Computed values

At the mBJ level, rhombohedral Li2YO6I (space group R-3) (at a pressure of 16 GPa) shows a computed smallest direct gap of 5.357 eV.